Calculated properties

Crystal & Symmetry & Case & Functional & Remark & Result \\
\hline
ScGa4AlSb6 & P3m1 & - & r2SCAN & - & lowest optical phonon frequency at Γ (imaginary shown as negative) 18.48 cm^-1 \\
Ag2CuSn & Pmmm & - & PET-OMat-S (machine-learned potential) & - & atomic volume 17.9 A^3/atom \\
Al4InPAs4 & R3m, rhombohedral & -1.5% uniaxial strain along [0001] & r2SCAN & - & atomic volume 23.2 A^3/atom \\
BiTeF & P63mc, hexagonal & - & LDA & - & m_h* (harmonic average over directions) 0.362 m_0; G_H 8.54 GPa; Hill-averaged Young's modulus 23.88 GPa; single-crystal elastic constant C11 78.30 GPa; single-crystal elastic constant C12 31.72 GPa \\
WMoPt4 & P4/mmm & +1.6% uniaxial strain along [001] & TPSS & doubtful & E_strain 3.726 meV atom⁻¹ \\
K2AsBr5 & C2, monoclinic & on the lattice of K2SbBr5 & r2SCAN & - & average distance from each atom to its closest neighbor 2.756 angstrom; mean distance between the arsenic site and the 5 closest atoms 2.613 angstrom \\
Mg2CdSc6In3 & C2/m & - & PBEsol & - & ΔH_f -0.35 eV/atom \\
Zn2CdHgSe4 & Pmm2, orthorhombic & - & PBEsol & - & atomic volume 25.3 A^3/atom \\